α-In2Se3-structured Ga2S3 single layer, in a form with sixfold metals and the middle anion centred (AbCaB), on the polar form's lattice by r2SCAN+rVV10 (remark: not checked against measurements) => energy relative to the polar form 437.73 meV per 5-atom cell
an α-In2Se3-type monolayer of In2S3, at +2% biaxial strain, in a form that is polar, but stacked as AbBaC, on the polar form's lattice by DFT (LDA) (remark: not checked against measurements) => energy relative to the polar form 5.42 meV per 5-atom cell
α-In2Se3-structured Ga2Se3 single layer, in a form with sixfold metals and the middle anion moved along a lattice vector, on the polar form's lattice by DFT (PBEsol) (remark: not checked against measurements) => energy relative to the polar form 80.33 meV per 5-atom cell
an α-In2Se3-type monolayer of In2Se3, at -4% biaxial strain, in a form with sixfold metals and the middle anion moved along a lattice vector, on the polar form's lattice by DFT (LDA) (remark: not checked against measurements) => energy relative to the polar form -122.22 meV per 5-atom cell